formula; space group; case; measured; functional; remark; result
Cs₂LiRhF₆; Fm-3m; -; -; SG4; -; CBM effective mass 2.53 m0
Co₂TaAl; P4/mmm; with the lattice vectors of Ti₂TaAl; unstrained Co2TaAl (L2_1, Fm-3m): saturation moment per atom = 0.375 μB; PBEsol+SOC; -; net magnetization 0.51 μ_B/atom
MgZn₂O₃; P-3m1; -; -; HSE06 hybrid DFT; -; volume per atom 9.7 A^3/atom
Ti₄N₅; I4/m; +3.6% [110]/[001] shear strain; -; GFN1-xTB (tight binding); -; "strain energy per atom 4.128 meV atom⁻¹; tangential stress 3.896 GPa"
TaRh; Pmma; -; -; PET-OMat-S (machine-learned potential); without LO-TO splitting; highest-frequency Γ mode without LO–TO splitting 189 1/cm
Pb₂Cd₂SnS₅; I4mm; under biaxial strain of -1% in the (110) plane; -; PET-OMAD-S (machine-learned potential); -; "strain energy per atom 2.179 meV atom⁻¹; average in-plane stress (tensile positive) -1.526 GPa"
V₄CrMn; P4/mmm; -; -; DFT (PBEsol); -; formation enthalpy -0.16 eV per atom
MnAl₂SnO₆; R3; -; -; rigid-ion Morse (force field); -; bulk modulus K 180 GPa
Mg2HgZnS4; P3m1; -; -; DFT (PBEsol); -; "hole conductivity effective mass (directional harmonic mean) 0.421 m0; G_Hill 19.46 GPa; Young's modulus (Voigt–Reuss–Hill average) 52.88 GPa; single-crystal elastic constant C11 88.53 GPa; single-crystal elastic constant C12 50.51 GPa"
PtAuSb₂; P-3m1; -; -; PET-OMat-S (machine-learned potential); -; volume per atom 23.0 A^3/atom
ZrMo₂Se₈; P-3m1; -; -; rVV10; -; formation enthalpy -0.27 eV per atom
Sr₂NiH₄; I4/mmm; -; -; SCAN+rVV10; -; calculated direct band gap 0.394 eV